Calculated properties

| compound | space group | system | theory | remark | result |
|---|---|---|---|---|---|
| Sc<sub>6</sub>SiGe<sub>2</sub>Br<sub>6</sub> | C2/m, No. 12 | - | v2-sregTM | - | electronic density of states near the Fermi level (within about 0.4 eV) 0.207 states/eV per atom |
| AlB2-type molybdenum diboride | - | N replacing B, x_N = 2.78% | DFT-HSE06 | - | electronic density of states near the Fermi level (within about 0.4 eV) 0.305 states/eV per atom |
| CaCu<sub>2</sub>O<sub>3</sub> | Pmmn, No. 59 | F replacing O (4-fold site), 1 out of 24 | DFT-r2SCAN | - | electronic density of states near the Fermi level (within about 0.4 eV) 0.300 states/eV per atom |
| Mg3La4 | Cmmm | neutral La vacancy (14-fold site), 28-atom cell | rMS-RPBEl | - | electronic density of states near the Fermi level (within about 0.4 eV) 1.298 states/eV per atom |
| weberite-type Ag<sub>2</sub>Te<sub>2</sub>O<sub>7</sub> | - | Nb replacing Te (site 2 of 2), 1 out of 8 | DFT-HSE06 | - | electronic density of states near the Fermi level (within about 0.4 eV) 0.163 states/eV per atom |
| β-tungsten | - | substitutional Pt dopant (12-fold site), 1 out of 32 | rVV10 | - | electronic density of states near the Fermi level (within about 0.4 eV) 0.516 states/eV per atom |
| Ba2AgAuSb2 | P-6m2 | neutral Ag-on-Ba antisite, 24-atom cell | DFT-HSE06 | - | electronic density of states near the Fermi level (within about 0.4 eV) 0.134 states/eV per atom |
| Mn3N2 | P4/mmm | Fe substituting for Mn (5-fold site), 1 in 24 | DFT-r2SCAN | - | electronic density of states near the Fermi level (within about 0.4 eV) 0.330 states/eV per atom; spin polarisation of the electronic states near the Fermi level 8.17 %; net spin magnetisation per cell 0.558 μB; largest on-site spin moment 3.569 μB |
| Cs<sub>2</sub>WClBr<sub>5</sub> | I4mm, No. 107 | Rb replacing Cs, 1 out of 8 | DFT-HSE06 | doubtful: it relaxed to a cell whose proportions differ from the given one's by over 8% | electronic density of states near the Fermi level (within about 0.4 eV) 0.175 states/eV per atom |
| Si<sub>4</sub>GeSn<sub>3</sub> | P3m1, No. 156 | In replacing Sn (site 1 of 3), x_In = 8.33% | rMS-RPBEl | - | electronic density of states near the Fermi level (within about 0.4 eV) 0.122 states/eV per atom |
| Ti<sub>2</sub>STe<sub>3</sub> | Pm, No. 6 | Bi replacing Te (site 2 of 3), 1 out of 12 | r2SCAN+SOC | - | electronic density of states near the Fermi level (within about 0.4 eV) 0.456 states/eV per atom |
| MgSc<sub>2</sub>Ni | P4/mmm, No. 123 | - | r2SCAN+rVV10 | - | electronic density of states near the Fermi level (within about 0.4 eV) 0.699 states/eV per atom |
| Sc<sub>8</sub>P<sub>3</sub>Te<sub>3</sub>S | R-3m, No. 166 | neutral interstitial P, supercell size: 30 atoms | r2SCAN+rVV10 | - | electronic density of states near the Fermi level (within about 0.4 eV) 0.445 states/eV per atom |
| YZrSb | I4/mmm, No. 139 | neutral vacancy on the Y sublattice, supercell size: 30 atoms | DFT-r2SCAN | - | electronic density of states near the Fermi level (within about 0.4 eV) 0.892 states/eV per atom |
| WMo<sub>8</sub> | I4/mmm, No. 139 | neutral W antisite on the Mo site (next to 6 Mo and 2 W), supercell size: 27 atoms | DFT-r2SCAN | - | electronic density of states near the Fermi level (within about 0.4 eV) 0.575 states/eV per atom |
| WMoRu<sub>3</sub>Co<sub>3</sub> | P-6m2, No. 187 | - | DFT-PBEsol | - | electronic density of states near the Fermi level (within about 0.4 eV) 0.932 states/eV per atom |
| Co<sub>3</sub>Si | P6<sub>3</sub>/mmc, No. 194 | vanadium replacing Si, 1 out of 6 | DFT-HSE06 | - | electronic density of states near the Fermi level (within about 0.4 eV) 0.515 states/eV per atom |
| bismuth oxytelluride | I4/mmm, No. 139 | Pd replacing Bi, 1 out of 10 | DFT-PBEsol | - | electronic density of states near the Fermi level (within about 0.4 eV) 0.248 states/eV per atom |
| chi-WCo<sub>3</sub> | - | Au replacing Co, 1 out of 18 | r2SCAN+rVV10 | - | electronic density of states near the Fermi level (within about 0.4 eV) 0.610 states/eV per atom; spin polarisation of the electronic states near the Fermi level -0.27 %; net spin magnetisation per cell 11.14 μB; largest on-site spin moment 1.038 μB |
| FeRh<sub>6</sub>Pt | P4/mmm, No. 123 | - | DFT-PBEsol | - | electronic density of states near the Fermi level (within about 0.4 eV) 1.286 states/eV per atom; largest on-site spin moment 2.789 μB |
| CsRu2AsP | Cmcm | - | BEEF-vdW | - | electronic density of states near the Fermi level (within about 0.4 eV) 0.552 states/eV per atom; enthalpy of mixing ΔH<sub>mix</sub> from the I4/mmm end members CsRu<sub>2</sub>As<sub>2</sub> and CsRu<sub>2</sub>P<sub>2</sub> -3.623 meV per atom |
| Ta<sub>2</sub>W<sub>3</sub>C<sub>5</sub> | P-6m2, No. 187 | neutral W antisite on the Ta site, supercell size: 40 atoms | DFT-PBEsol | - | electronic density of states near the Fermi level (within about 0.4 eV) 0.397 states/eV per atom |
| germanium monosulfide | Amm2, No. 38 | - | r2SCAN+rVV10 | - | electronic density of states near the Fermi level (within about 0.4 eV) 0.063 states/eV per atom |
| MgAg<sub>2</sub>Sn | P4/mmm, No. 123 | In replacing Sn, 1 out of 8 | r2SCAN+SOC | - | electronic density of states near the Fermi level (within about 0.4 eV) 0.275 states/eV per atom |